Calculated properties

With r2SCAN+rVV10, we obtain for Ca5YSe6 (C2/m) a plasma frequency of 2.82 eV, a root-mean-square Fermi velocity of 6.09 ×10⁵ m/s, a product of electrical resistivity ρ and carrier mean free path λ of 38.3 ×10⁻¹⁶ Ω m², a ħω_p,min of 2.73 eV, a largest principal value of ωp of 2.98 eV and a best-axis ρλ of 34.8 ×10⁻¹⁶ Ω m².
Calculations on trivanadium heptoxide (I4/mmm, tetragonal) with r2SCAN+U yield a net magnetic moment μ of 0.10 μB/atom.
With r²SCAN, we obtain for the strontium niobium oxide SrNb7O9 (P4/mmm, tetragonal) an enthalpy of formation of -2.50 eV atom⁻¹.
Calculations on C32H32N2O4S4 (P-1, triclinic) with r2SCAN+rVV10 yield an occupation n_2p per C atom of 2.7, a carbon 2p band centre (filled states only, valence band top at zero) of -5.24 eV, an occupation n_1s per H atom of 0.7, a hydrogen 1s band centre (filled states only, valence band top at zero) of -5.33 eV, an occupation n_2p per O atom of 4.6 and an oxygen 2p band centre (filled states only, valence band top at zero) of -4.16 eV.
With r²SCAN, we obtain for the thallium yttrium copper fluoride TlYCu2F8 (I422, tetragonal) an energy separation to the next valence band of the same spin of 0.00 eV.
Calculations on RbCuZrTeS2 (Cmcm, orthorhombic) with r2SCAN+rVV10 yield a volume per atom of 26.3 Å^3/atom.
Calculations on Na2ScPuO6 (R-3) with r2SCAN+U yield a nearest-neighbour bond length d(Pu–O) of 2.00 Å, a nearest-neighbour bond length d(Sc–O) of 2.10 Å and a nearest-neighbour bond length d(Na–O) of 2.36 Å.
Calculations on GeNTe (Cm, monoclinic) with HSE06 yield a calculated minimum direct band gap of 2.23 eV, a calculated Eg^SOC of 1.45 eV and a calculated minimum direct band gap with spin-orbit coupling of 2.08 eV.